DFT results

According to r²SCAN+rVV10, the reaction In-O + HCl → In-Cl + H-O of one molecule with one In-O bond in glassy InGaZnO4 (typical In–O bond of 2.15 Å, with 5 O around the attacked In and 1 Ga, 1 Zn and 2 In on the leaving O, at angles of 105°, 106° and 120° to the bond) (remark: this method missed its lab check on reaction energies; a learned potential made the glass; other bonds change too; the search is unsure in glasses with a metal; the molecule falls apart with no barrier) has a reaction energy (from the free gas and the empty glass, negative if favourable) of 0.88 eV. According to r²SCAN+rVV10//rev-vdW-DF2, the PH(a) → H(a) + P(a) dissociation step on the Pt(111) facet (remark: not checked against measurements) has a reaction energy (each species adsorbed separately) of -0.43 eV. At the r²SCAN+rVV10//rev-vdW-DF2 level, *CHCHCH → *CHCHC + *H on NiAl(100) (Al-terminated) (remark: not checked against measurements) shows a reaction energy (each species adsorbed separately) of 1.07 eV. At the rev-vdW-DF2 level, Al(CH3CH(CH2)CH3)F* → AlF* + CH3CH(CH2)CH3* on the Al-terminated Ni2Al3(10-11) surface (remark: this method puts whole depositions too far uphill) shows a reaction energy (each species adsorbed separately) of -0.32 eV. At the r²SCAN+rVV10 level, the ligand transfer Cl* + Sn(acac)2 → acac* + SnCl(acac), which hands acac to a top Cu atom (originally bonded to 4 Cl) on CuCl2(001) (1.67 nm² cell) (remark: not checked against measurements; a lower magnetic state may exist) shows a reaction energy (from the separated reactants to the separated products, in the surface's lowest form found) of 0.66 eV. According to RPBE//r²SCAN+rVV10, the etch step *Ru + *F → RuF(g) (the Ru is an adatom, and takes F from the terrace) on RuAl(110) with 1.0 F per nm² on its terrace (1.00 nm² cell) (remark: not checked against measurements; its electronic state is in doubt; r2SCAN+rVV10's magnetism here may be an artefact; the open-shell product is less sure) has a reaction energy (to the separated products) of 4.34 eV and a desorption energy of the gaseous product of 4.87 eV. According to RPBE//rev-vdW-DF2, the reaction AlCl2* → AlCl* + Cl* on Al-terminated D023-ZrAl3(110) (remark: this method puts whole depositions too far uphill) has a reaction energy (each species adsorbed separately) of 0.02 eV. At the r²SCAN+rVV10//rev-vdW-DF2 level, surface reaction Si3H8* → SiH3SiH2* + SiH3* over Si-terminated tetragonal WSi2(112) pre-covered by 4.0 adsorbed N(CH3)2 per square nanometre (lateral cell area: 1.24 nm²) (remark: not checked against measurements) shows a reaction energy (each species adsorbed separately) of -0.74 eV. At the r²SCAN+rVV10//rev-vdW-DF2 level, the reaction HCOOH* → CHOH* + O* on Ir(100) (remark: not checked against measurements) shows a reaction energy (each species adsorbed separately) of -0.23 eV. According to rev-vdW-DF2//r²SCAN+rVV10, the etch step *AlF2 + *O + HF(g) + HF(g) → *AlF2-F + *O-H + HF(g) (HF splitting its H-F bond over AlF2 and O, with a second HF as the proton's relay) on fluorinated α-Al2O3(0001) with 5.1 terminal and 5.1 bridging F per nm² (1.37 nm² slab model) (remark: not checked against measurements; other bonds change too; the product isn't quite the equation's) has a reaction energy (from the separated reactants to the separated products) of -0.29 eV and a reaction energy (from the separated reactants to the adsorbed products, before desorption) of -0.86 eV. At the RPBE//rev-vdW-DF2 level, the splitting of H2* into 2 H* on Si-terminated TaSi2(10-12) with Si precoverage of 11.8 per nm² (lateral cell area: 1.53 nm²) (remark: not checked against measurements) shows a reaction energy (each species adsorbed separately) of -1.05 eV. According to r²SCAN+rVV10//rev-vdW-DF2, hydrogen loss from adsorbed CH3 (CH3* → CH2* + H*) on the Mo/Si-terminated (110) slab of tetragonal MoSi2 (remark: not checked against measurements) has a reaction energy (each species adsorbed separately) of -0.09 eV.